crystal & symmetry & system & theory & remark & result & expt. \\
\hline
GaBP2 & P3m1 & +1.6% biaxial strain in the (0001) plane & PBE+D3(BJ) & - & lowest Γ-point phonon frequency excluding acoustic modes (imaginary reported as negative) 112.6 cm^-1 & - \\
orthorhombic NbV$_3$Si$_4$ & Pmmm & - & PET-OMat-S (machine-learned potential) & - & lowest Γ-point phonon frequency excluding acoustic modes (imaginary reported as negative) -128.1 cm^-1 & - \\
Al3P2As & Imm2 & - & LDA & - & lowest Γ-point phonon frequency excluding acoustic modes (imaginary reported as negative) 107.1 cm^-1; average high-frequency dielectric constant 8.699 & - \\
tetragonal strontium hafnium oxide & P4mm & - & CHGNet 0.3.0 (machine-learned potential) & doubtful & lowest Γ-point phonon frequency excluding acoustic modes (imaginary reported as negative) 24.54 cm^-1 & - \\
orthorhombic Zn$_2$SSe & Pmn2$_1$ & - & revPBE & - & lowest Γ-point phonon frequency excluding acoustic modes (imaginary reported as negative) 69.73 cm^-1 & - \\
tetragonal HfZr$_2$TiO$_8$ & I$\bar{4}$2m & - & GGA-PBEsol & - & lowest Γ-point phonon frequency excluding acoustic modes (imaginary reported as negative) 100.9 cm^-1 & - \\
Ge$_2$CO$_2$ & - & two-dimensional structure, +3% in-plane biaxial strain & GGA-PBEsol & - & lowest Γ-point phonon frequency excluding acoustic modes (imaginary reported as negative) 171.0 cm^-1 & - \\
NbSSe & - & sheet, +1.5% biaxial strain in its plane & GGA-PBE & - & lowest Γ-point phonon frequency excluding acoustic modes (imaginary reported as negative) 147.5 cm^-1 & - \\
rhombohedral TiNbGe$_2$ & R$\bar{3}$m & - & SevenNet-l3i5 (machine-learned potential) & - & lowest Γ-point phonon frequency excluding acoustic modes (imaginary reported as negative) 145.5 cm^-1 & - \\
trigonal In$_6$P$_5$N & P31m & - & GFN1-xTB (tight binding) & - & lowest Γ-point phonon frequency excluding acoustic modes (imaginary reported as negative) 47.98 cm^-1 & - \\
hexagonal TaNbC$_2$ & P$\bar{6}$m2 & - & GGA-PBEsol & - & lowest Γ-point phonon frequency excluding acoustic modes (imaginary reported as negative) 160.3 cm^-1 & - \\
Hf2CrN3 & I4/mmm & - & PET-OMat-S (machine-learned potential) & - & lowest Γ-point phonon frequency excluding acoustic modes (imaginary reported as negative) 107.1 cm^-1 & - \\
wurtzite boron nitride & - & - & GGA-PBE & - & lowest Γ-point phonon frequency excluding acoustic modes (imaginary reported as negative) 474.2 cm^-1; average high-frequency dielectric constant 4.555 & BN (phase not stated): electronic permittivity 4.5 \\
rhombohedral Sn$_2$Te$_3$S & R$\bar{3}$m & - & MACE-MPA-0 (machine-learned potential) & - & lowest Γ-point phonon frequency excluding acoustic modes (imaginary reported as negative) 31.08 cm^-1 & - \\
Hf3TiCN3 & I4mm & - & MACE-MPA-0 (machine-learned potential) & - & lowest Γ-point phonon frequency excluding acoustic modes (imaginary reported as negative) 132.2 cm^-1 & - \\
tetragonal SiZrO$_4$ & I$\bar{4}$m2 & (001) plane strained biaxially by -3.6% & GGA-PBE & - & lowest Γ-point phonon frequency excluding acoustic modes (imaginary reported as negative) 168.8 cm^-1 & - \\